Computed values

With r2SCAN, we obtain for Hf4GeSb7 (Pm) a modulus of rigidity (G) of 58.8 GPa, a modulus of elasticity of 146 GPa, a lateral contraction ratio ν of 0.25, a density of 9.82 g/cm^3, a bulk modulus of 96.0 GPa and a Ranganathan–Ostoja-Starzewski anisotropy index of 0.29. With r2SCAN shifted to the HSE06 gap, we obtain for Mg4GeSi (R-3m) a n∞ of 3.59, an ion-clamped dielectric constant of 12.9, a refractive index at 589 nm of 4.59, a double refraction at long wavelengths of 0.003, a birefringence Δn at 589 nm of 0.003 and an E_onset (direct absorption, α = 1/μm) of 2.20 eV. With r2SCAN+rVV10, we obtain for BiIn2Se4 (I4/m) an electron effective mass m* of 2.80 m_0. With r2SCAN+rVV10, we obtain for BaIn2Bi (P4/mmm) an unscreened free-carrier plasma energy ħω_p of 5.27 eV, a minimum unscreened ħω_p over polarizations of 5.19 eV, a lowest plasmon energy ħω_pl of 10.63 eV, a −ε′/ε″ (633 nm) of 0.76, an opaque-surface solar absorptance α_sol of 28 % and a visible light transmittance of a 10 nm film of 27 %. Calculations on Nb2IrZn (Pmmm) with r2SCAN yield a volume of 15.8 Å³ per atom. Calculations on Cr3Fe (Pm-3n) with r2SCAN yield a modulus of rigidity (G) of 108 GPa, a modulus of elasticity of 239 GPa, a lateral contraction ratio ν of 0.11, a density of 7.29 g/cm^3, a bulk modulus of 102 GPa and a Ranganathan–Ostoja-Starzewski anisotropy index of 0.26. With r2SCAN+U, we obtain for CuCoPu2O8 (Cmmm) a density of 8.49 g/cm^3 and a formation energy E_f calculated with spin–orbit coupling (SOC) of -2.254 eV per atom. Calculations on CsAuI2Br2 (P2_1/c) with r2SCAN+rVV10 yield an average partial charge on cesium by Bader partitioning of 0.84 e, an average partial charge on gold by Bader partitioning of 0.32 e, an average partial charge on iodine by Bader partitioning of -0.20 e and an average partial charge on bromine by Bader partitioning of -0.38 e. Calculations on LaNiAl6 (P4/mmm) with r2SCAN yield a 5d-projected local density of states at the Fermi level per eV per lanthanum atom of 0.29, a 4f-projected local density of states at the Fermi level per eV per lanthanum atom of 0.11, a 3d-projected local density of states at the Fermi level per eV per nickel atom of 0.10 and a 3p-projected local density of states at the Fermi level per eV per aluminum atom of 0.16. With r2SCAN, we obtain for ScZn2In (P4/mmm) a scandium 3d occupation number per atom of 2.2, an occupied Sc 3d band centre relative to EF of -1.44 eV, a zinc 3d occupation number per atom of 10, an occupied Zn 3d band centre relative to EF of -7.26 eV, an indium 5s occupation number per atom of 1.4 and an occupied In 5s band centre relative to EF of -5.76 eV. With r2SCAN, we obtain for KNiPaS3 (Cmcm) a bulk elastic modulus of 42 GPa. Calculations on LaW2B6 (Immm) with r2SCAN yield a hyperbolic spectral bandwidth Δ(ħω) of 0.00 eV and an average imaginary part of the interband relative permittivity (800–2500 nm) of 36. With r2SCAN, we obtain for Cs2Pb3 (C2/c) a principal EFG component Vzz at the Cs site of -5.24 ×10²¹ V/m², a Cs-site field-gradient asymmetry parameter of 0.33, a Cs NQCC (absolute value) of 0.434 MHz and a Cs NQR frequency ν_NQR (highest line) of 0.092 MHz. With r2SCAN, we obtain for GdIrGe2 (Immm) a DOS(EF) of 0.30 per eV per atom. With r2SCAN, we obtain for Fe2CoAl (P4mm) a volume of 11.8 Å³ per atom. Calculations on La2YGaO (P4/mmm) with r2SCAN yield an O NQCC (absolute value) of 0.283 MHz and an O NQR frequency ν_NQR (highest line) of 0.085 MHz.